the reaction Ru(CH2CHCHCH2)(PhEt)* → Ru(CH2CHCHCH)(PhEt)* + H* on Ru(0001) precovered with 0.6 PhEt per nm² (1.59 nm² cell, PhEt: ethylbenzene) was studied in harmonic transition-state theory on RPBE//rev-vdW-DF2 (remark: may be too fast, as any rise to the separated fragments isn't counted; the reactant is unbound in this method, so this means little), where its log10 of the forward rate constant in s⁻¹ (200 °C) equals 11.5, its log10 of the forward rate constant in s⁻¹ (300 °C) equals 11.8 and its log10 of the forward rate constant in s⁻¹ (400 °C) equals 12.1.
Within harmonic transition-state theory on optB88-vdW//rev-vdW-DF2, decomposition of adsorbed CHCCH to adsorbed CHC and adsorbed CH on the Mo(110) surface (remark: the same calculation in rev-vdW-DF2 missed its lab check on barriers) is found to have a log10 of the forward rate constant in s⁻¹ (200 °C) of 8.0, a log10 of the forward rate constant in s⁻¹ (300 °C) of 8.9, a log10 of the forward rate constant in s⁻¹ (400 °C) of 9.6 and a log10 of the backward rate constant in s⁻¹ (300 °C, per site at unit coverages) of 1.2.